According to PBEsol+SOC, a nitrogen-on-oxygen substitution (site 5 of 7) in BaH$_2$SiP$_4$O$_{14}$ in P$\bar{1}$ (N doping level: 3.57%) has a total spin moment m$_s$ of the cell of 1 μ_B, a largest local magnetic moment (spin contribution) of 0.555 μ_B and a maximum absolute m$_{orb}$ over all atomic sites of 0.000 μ_B.

According to HSE, a (001)-oriented surface of BaAuGa$_2$ intermetallic in Cmcm (10.8-Å-thick slab) has a D(E) averaged from about 0.2 eV below to about 0.2 eV above E$_F$ of 0.421 states/eV per atom.

According to GGA-PBEsol, the (010) surface of SrZn2F6 in C2/m (8.0 Å film) has a calculated E$_g$ of 4.49 eV.

According to GGA-PBEsol, As substituting for N (next to 1 Ge and 3 Si) in ZrGe2Si3N8 in Imm2 (1 in 16) has an energy of substitution of 3.68 eV.

At the HSE level, a (110)-oriented surface of RuIr$_5$ intermetallic in P4/mmm (3.8-Å-thick slab) shows a D(E) averaged from about 0.2 eV below to about 0.2 eV above E$_F$ of 1.406 states/eV per atom.

According to rVV10, Nb3VTe8 in R-3m (remark: not the ground state) has a volume of 28.2 Å³ per atom.

At the PET-OMat-S (machine-learned potential) level, Mg$_8$Pt$_2$Bi$_3$ intermetallic in Cmmm (remark: without LO-TO splitting) shows a maximum zone-center phonon frequency (no LO-TO splitting) of 284 cm-1.

At the r²SCAN level, Fe$_6$Pd$_8$CoNi intermetallic in Cmmm (remark: doubtful: it includes the strain energy of another functional's geometry) shows an excess enthalpy over a mechanical mixture of I4/mmm Fe$_3$Pd$_4$Ni and I4/mmm Fe$_3$Pd$_4$Co of -1.022 meV per atom.

According to HSE, a (11$\bar{2}$0)-oriented surface of LiSbO$_3$ in R$\bar{3}$c (5.2-Å-thick slab) has a calculated E$_g$ of 3.26 eV.

According to HSE, a nickel-on-germanium substitution (site 2 of 2) in TaGe$_2$ (tantalum germanide) in P6$_2$22 (Ni doping level: 16.7%) has a D(E) averaged from about 0.4 eV below to about 0.4 eV above E$_F$ of 0.430 states/eV per atom.

At the r²SCAN level, a (001)-oriented surface of SrMgGe$_3$ (strontium magnesium germanide) in Cmcm (8.1-Å-thick slab) shows an electron work function of 3.98 eV.

At the HSE level, a cadmium-on-aluminum substitution in CuAlSTe in I2$_1$2$_1$2$_1$ (on 1 of 8 sublattice sites) (remark: doubtful: it includes the strain energy of another functional's geometry) shows an energy of substitution of 1.38 eV.